With r2SCAN meta-GGA, we obtain for Mg at an Ru site in a-Ru50Zr50 (avg. over sites) (remark: not checked against measurements; a learned potential made the glass; some hops end in hardly any well; sites were chosen for an easy hop of the host's atom) a barrier to hop into a neighbouring Ru vacancy of 0.67 eV.